{"formula": "monoclinic Cd₂LuSbO₆", "sg": "C2/m, No. 12", "xc": "r²SCAN", "optical transition energy (median) [eV]": 8.862}
{"formula": "In4AlP4Sb", "sg": "Imm2", "case": "+3% biaxial strain in the (001) plane", "xc": "GGA-PBEsol", "optical transition energy (median) [eV]": 3.597, "strain energy per atom [meV/atom]": 11.69, "average in-plane stress (σxx + σyy)/2 (tensile > 0) [GPa]": 2.348}
{"formula": "pyrochlore Bi2Sn2O7", "sg": "Fd-3m", "case": "-1% uniaxial strain along [110]", "xc": "GGA-PBEsol", "optical transition energy (median) [eV]": 5.943, "strain energy per atom [meV/atom]": 0.900, "uniaxial stress (+ tensile, − compressive) [GPa]": -1.972}
{"formula": "orthorhombic Zr₂N₂Te", "sg": "Immm, No. 71", "case": "(001) biaxial strain, ε = +3%", "xc": "GGA-PBEsol", "optical transition energy (median) [eV]": 3.477, "strain energy per atom [meV/atom]": 24.48, "average in-plane stress (σxx + σyy)/2 (tensile > 0) [GPa]": 6.713}
{"formula": "chalcopyrite silver aluminium selenide", "case": "+1% uniaxial deformation along [001]", "xc": "r²SCAN", "optical transition energy (median) [eV]": 5.841, "strain energy per atom [meV/atom]": 0.215, "uniaxial stress (+ tensile, − compressive) [GPa]": 0.291}
{"formula": "rhombohedral MgPb₃S₃Se", "sg": "R3m, No. 160", "case": "(0001) biaxial strain, ε = +3%", "xc": "GGA-PBEsol", "optical transition energy (median) [eV]": 3.069, "strain energy per atom [meV/atom]": 11.14, "average in-plane stress (σxx + σyy)/2 (tensile > 0) [GPa]": 2.421}
{"formula": "hexagonal BaSrNH", "sg": "P6₃mc, No. 186", "xc": "GGA-PBEsol", "optical transition energy (median) [eV]": 4.022}
{"formula": "LiVO3", "sg": "R-3", "xc": "GGA-PBEsol", "optical transition energy (median) [eV]": 5.010}
{"formula": "Rb2SnH5F", "sg": "I4mm", "case": "+1.5% uniaxial strain along [100]", "xc": "r²SCAN", "optical transition energy (median) [eV]": 8.051, "strain energy per atom [meV/atom]": 0.169, "uniaxial stress (+ tensile, − compressive) [GPa]": 0.311}
{"formula": "trigonal PtTl₂F₆", "sg": "P3̄m1, No. 164", "case": "+3% [11̄00] uniaxial strain, lateral dimensions fixed", "xc": "GGA-PBEsol", "optical transition energy (median) [eV]": 6.858, "strain energy per atom [meV/atom]": 1.199, "uniaxial stress (+ tensile, − compressive) [GPa]": 1.242}
{"formula": "tetragonal SrTa₂O₆ (strontium metatantalate)", "sg": "P4/mmm, No. 123", "case": "(001) biaxial strain, ε = +2%", "xc": "MN12-L", "optical transition energy (median) [eV]": 7.061}
{"formula": "triclinic MgAg₂GeSe₄", "sg": "P1, No. 1", "xc": "GGA-PBEsol", "optical transition energy (median) [eV]": 3.079, "energy per atom referenced to the I4̄ atomic arrangement [meV/atom]": 13.55}